Simulation summary

Q: What does r2SCAN+rVV10 with HSE06 band edges give for I41md NbP(101) on R-3c InF3(01-12) (remark: this method failed a lab check: a barrier's change between two metals on one substrate)?
A: The barrier height Φ_Bn is 0.70 eV and the barrier height Φ_Bp is 5.74 eV.

Q: What does r2SCAN with HSE06 band edges give for the interface between CoSi₂ and AlAs (001) (remark: this method failed a lab check: a barrier's change between two contacts on one III–V crystal; this method failed a lab check: a barrier's change between two nitrides or other such compounds on Si or Ge)?
A: The barrier height Φ_Bn is 0.93 eV and the barrier height Φ_Bp is 1.06 eV.

Q: What does r2SCAN with HSE06 band edges give for the interface between PtCoO₂ and GaN (0001) (remark: this method failed its lab check)?
A: The barrier height Φ_Bn is -0.46 eV and the barrier height Φ_Bp is 3.62 eV.

Q: What does r2SCAN+rVV10 with HSE06 band edges give for NiAl(110) on Ta3N5(011) (pseudobrookite structure)?
A: The barrier height Φ_Bn is 0.12 eV.

Q: What does r2SCAN+rVV10 with HSE06 band edges give for 1L PdS₂ contacted by CoSi₂ (110) (remark: the sheet didn't stay whole; this method failed a lab check: a barrier's change between two contacts, against spectra)?
A: The barrier height Φ_Bn is 0.854 eV and the barrier height Φ_Bp is 1.383 eV.

Task: estimate the r2SCAN+rVV10 with HSE06 band edges result for HfN (100)/CdTe (110) (remark: this method failed a lab check: a barrier's change between two metals on one substrate).
Answer: barrier height Φ_Bn 0.71 eV and barrier height Φ_Bp 0.59 eV

Task: estimate the r2SCAN+rVV10 with HSE06 band edges result for Ni(001) on Si2N2O(110) (sinoite structure).
Answer: barrier height Φ_Bn 4.09 eV

Q: What does r2SCAN with HSE06 band edges give for the interface between YCu₅ and Si (111) (remark: this method failed its lab check)?
A: The barrier height Φ_Bn is 0.45 eV and the barrier height Φ_Bp is 0.67 eV.

Task: estimate the r2SCAN with HSE06 band edges result for the interface between TiGe₂ and ZnS (110) (remark: this method failed a lab check: a barrier's change between two contacts on one III–V crystal; this method failed a lab check: a barrier's change between two nitrides or other such compounds on Si or Ge).
Answer: barrier height Φ_Bn 1.31 eV and barrier height Φ_Bp 2.05 eV

Q: What does r2SCAN+rVV10 with HSE06 band edges give for 1L PtTe₂ contacted by Cr (110) (remark: this method failed a lab check: a barrier's change between two contacts, against spectra)?
A: The barrier height Φ_Bn is 1.042 eV and the barrier height Φ_Bp is -0.391 eV.

Task: estimate the r2SCAN+rVV10 with HSE06 band edges result for YGa₂ (112̄0)/Pb₃O₄ (110) (remark: this method failed a lab check: a barrier's change between two metals on one substrate).
Answer: barrier height Φ_Bn -0.01 eV and barrier height Φ_Bp 1.76 eV

Task: estimate the r2SCAN with hybrid band edges result for amorphous Lu2Ti2O7 on GaN (remark: a learned potential made the glass; this method failed a lab check: barrier for electrons).
Answer: conduction-edge offset (Lu₂Ti₂O₇ relative to GaN) 1.022 eV

Q: What does r2SCAN+rVV10 with HSE06 band edges give for NbGa₃ (001)/ZnGa₂Se₄ (100) (remark: this method failed a lab check: a barrier's change between two metals on one substrate)?
A: The barrier height Φ_Bn is 1.49 eV and the barrier height Φ_Bp is 0.93 eV.

Task: estimate the r2SCAN+rVV10 with HSE06 band edges result for Al (111)/Zr₃GeO₈ (101) (remark: this method failed a lab check: a barrier's change between two metals on one substrate).
Answer: barrier height Φ_Bn 1.05 eV and barrier height Φ_Bp 4.67 eV

Task: estimate the r2SCAN+rVV10 with HSE06 band edges result for NdCd (100)/WO₃ (001) (remark: this method failed a lab check: a barrier's change between two metals on one substrate; 4f levels left out).
Answer: barrier height Φ_Bn -1.00 eV and barrier height Φ_Bp 2.66 eV

Task: estimate the r2SCAN with hybrid band edges result for a-Y₀.₆Lu₀.₄O₁.₅ in contact with GaP (remark: a learned potential made the glass; this method failed its lab check).
Answer: conduction-edge offset (Y₀.₆Lu₀.₄O₁.₅ relative to GaP) 1.122 eV and valence-edge offset (barrier for holes) 2.069 eV

Task: estimate the r2SCAN+rVV10 with HSE06 band edges result for Au(111) on Zr-ended CaZrO3(010) (orthorhombic perovskite structure).
Answer: barrier height Φ_Bn 2.90 eV

Q: What does r2SCAN+rVV10 with HSE06 band edges give for a film of Rh (111) on Sc₂Si₂O₇ (111) (thortveitite type)?
A: The barrier height Φ_Bn is 2.79 eV.

Task: estimate the r2SCAN with HSE06 band edges result for ScP on Si(110) (remark: this method failed its lab check).
Answer: barrier height Φ_Bn 0.67 eV and barrier height Φ_Bp 0.45 eV

Task: estimate the r2SCAN with HSE06 band edges result for the interface between YC₂ and Ge (110) (remark: this method failed its lab check).
Answer: barrier height Φ_Bn 0.48 eV and barrier height Φ_Bp 0.17 eV

Q: What does r2SCAN with HSE06 band edges give for the interface between Zr₂Pd and Ga₂AsP (001) (remark: this method failed its lab check)?
A: The barrier height Φ_Bn is 0.92 eV and the barrier height Φ_Bp is 0.89 eV.

Task: estimate the r2SCAN with HSE06 band edges result for the interface between Ni₂Ge and InAlP₂ (001) (remark: this method failed a lab check: a barrier's change between two contacts on one III–V crystal; this method failed a lab check: a barrier's change between two nitrides or other such compounds on Si or Ge).
Answer: barrier height Φ_Bn 1.28 eV and barrier height Φ_Bp 0.95 eV

Task: estimate the r2SCAN with HSE06 band edges result for the interface between ErAu₂ and AlP (001) (remark: this method failed its lab check; 4f levels left out).
Answer: barrier height Φ_Bn 0.23 eV and barrier height Φ_Bp 2.03 eV

Q: What does r2SCAN with HSE06 band edges give for the interface between PdTe₂ and ZnO (0001̄) (remark: this method failed its lab check)?
A: The barrier height Φ_Bn is 1.25 eV and the barrier height Φ_Bp is 1.25 eV.

Task: estimate the r2SCAN with HSE06 band edges result for the interface between Nb₃Ir and Ge (110) (remark: this method failed its lab check).
Answer: barrier height Φ_Bn 0.58 eV and barrier height Φ_Bp 0.07 eV

Task: estimate the r2SCAN with hybrid band edges result for amorphous Si0.7Ge0.3O2 on GaN (remark: a learned potential made the glass; this method failed a lab check: barrier for electrons).
Answer: conduction-edge offset (Si₀.₇Ge₀.₃O₂ relative to GaN) 2.224 eV

Task: estimate the r2SCAN with hybrid band edges result for amorphous Ta0.8Ba0.2O2.2 on SiGe3 (remark: a learned potential made the glass; this method failed its lab check).
Answer: conduction-edge offset (Ta₀.₈Ba₀.₂O₂.₂ relative to SiGe₃) 1.442 eV and valence-edge offset (barrier for holes) 3.443 eV

Task: estimate the r2SCAN+rVV10 with HSE06 band edges result for a film of Cu (001) on CaWO₄ (112) (scheelite type).
Answer: barrier height Φ_Bn 1.29 eV

Q: What does r2SCAN+rVV10 with HSE06 band edges give for B₁₃C₂ (0001)/Sr₃P₂O₈ (0001) (remark: this method failed a lab check: a barrier's change between two metals on one substrate)?
A: The barrier height Φ_Bn is 1.80 eV and the barrier height Φ_Bp is 5.74 eV.

Q: What does r2SCAN with HSE06 band edges give for the interface between Re₂P and GaN (0001) (remark: this method failed its lab check)?
A: The barrier height Φ_Bn is 0.78 eV and the barrier height Φ_Bp is 2.37 eV.

Task: estimate the r2SCAN+rVV10 with HSE06 band edges result for 1L ZrSe₂ contacted by Sn (100) (remark: this method failed a lab check: a barrier's change between two contacts, against spectra).
Answer: barrier height Φ_Bn 0.255 eV and barrier height Φ_Bp 0.787 eV

Task: estimate the r2SCAN with HSE06 band edges result for the interface between Hf₃Si₂ and Ge (110).
Answer: barrier height Φ_Bn 0.54 eV and barrier height Φ_Bp 0.11 eV